Simulation summary

An inhibitor layer of aniline (bound by aniline → C6H6N* + ½ H2) on pristine Cu(100) (grafting density 1.0 molecules/nm², 1.01 nm² simulation cell) was studied in r2SCAN+rVV10, where its mean length of the N-Cu bonds to the surface equals 1.99 Å, its mean length of the C-Cu bonds to the surface equals 2.22 Å, its mean Bader charge of a molecule's largest adsorbed fragment equals -0.53 e and its change in the cell's dipole moment from the uninhibited surface (positive if its positive end points outward) equals 0.50 e Å.